Calculated properties

With BSE on r²SCAN, we obtain for BeSiAsP in Cc, No. 9 a Be K-edge linear dichroism of 1.30 Mb and a redshift of the first beryllium K-edge peak from the conduction band onset by the Bethe-Salpeter equation of -2.2 eV.